Calculated properties

EuTiO3Br (C2/m, #12) by r2SCAN → E_form -3.01 eV per atom
Na3Co3Al2O9 (P321) by r²SCAN+U → E_form -1.96 eV per atom
TmCoNi3B4 (P21/m, #11), no spin by PBE → E_form -0.47 eV per atom
Ta4V2Ni3Si3 (Pm) by r2SCAN → E_form -0.51 eV per atom
chalcopyrite AgInTe2 by PBE → E_form -0.29 eV per atom [experimental value: formation enthalpy = -123 kJ/mol]
VW4GaB2 (I4/mcm) by r2SCAN → E_form -0.34 eV per atom
BaSiOSe2 (P212121, #19) by PBE → E_form -1.85 eV per atom
cubic RbGeBr3 by r²SCAN+rVV10 → E_form -1.16 eV per atom